Simulation summary

We ran HISS on the MoN2Zn (11-20) surface (P63/mmc) (7.2 Å film) and found that its conduction band minimum below the vacuum level is 3.35 eV.
When the (110) surface of HfTi4C5 (C2/m) (8.8 Å film) is calculated with HSE06, the calculated band gap is 0.00 eV.
When the (010) surface of M-type GdTaO4 (C2/c) (16.5 Å film) is calculated with HSE12, the calculated band gap is 5.67 eV.
We ran r²SCAN on tetragonal CoH5Mg2 and found that its lattice constant a is 4.406 Å and its c-axis length is 6.520 Å. Measurements on it find a = 4.463, c = 6.593 Å (CoH5Mg2 type).
We ran HSE06 on CrGa2O6Sc (R3) and found that its atomic volume is 10.2 Å³/atom.
When Pb3Se2Te (P-3m1) is calculated with r²SCAN, the heat of formation is -0.62 eV per atom.
We ran HISS on GaRu2V2 (Cmcm) and found that its calculated band gap is 0.00 eV.
We ran MACE-MPA-0 (machine-learned potential) on a neutral O vacancy (4-fold site) in BaSrAl4O8 (P-31m) (42-atom cell, from the pure elements) and found that its defect formation enthalpy ΔHf is 6.71 eV.
We ran r²SCAN on a zirconium-for-titanium substitution (Zr_{Ti}) in TiV (P4/nmm) (1 in 16) and found that its lattice constant a is 3.074 Å, its c-axis length is 6.527 Å, its average of the 13 shortest interatomic distances from the doping site is 2.959 Å and its change in average atomic volume is 1.080 %.
When the Al4AuPd (101) surface (P4/mmm) (13.7 Å film) is calculated with TM (remark: doubtful: it includes the strain energy of another functional's geometry), the surface energy γ is 1.38 J/m^2.
When NiPd2Sc4Zn (R-3m) is calculated with LDA, the mean density of states in a window of roughly ±0.4 eV centred on EF is 0.777 states/eV per atom.
We ran r²SCAN on an iron-for-cobalt substitution (Fe_{Co}) in Ca2CoN2Ni (Pmmm) (1 in 4) (remark: doubtful: the cells may be in different spin or electronic states, so their differences needn't come from the stated change) and found that its mean density of states in a window of roughly ±0.4 eV centred on EF is 0.369 states/eV per atom.
When a gold-for-palladium substitution (Au_{Pd}) (site 3 of 4) in keithconnite (Pd20Te7) (1 in 20) is calculated with PBEsol, the substitutional energy is 0.49 eV.
We ran PBEsol on a neutral Cd-on-Hg antisite in CdHgGeSe4 (I-4) (35-atom cell, from the pure elements) and found that its defect formation enthalpy ΔHf is -0.61 eV.
We ran HSE06 on a slab cut parallel to the (110) plane of Co2ScTi (about 8 Å thick, with Lu for the outermost Sc) and found that its mean density of states in a window of roughly ±0.2 eV centred on EF is 0.358 states/eV per atom.
When the (001) surface of Ca4PdIn (C2/c) (5.6 Å film) is calculated with r²SCAN, the calculated band gap is 0.00 eV.